r2SCAN predicts that substitutional Al on Si sites at the (101) twin boundary of MnP-type NiSi (one solute atom per 1.01 nm²) (remark: not checked against measurements) has a min E_seg vs. substitutional solute in bulk NiSi (E_seg < 0: segregation favored) of -0.14 eV.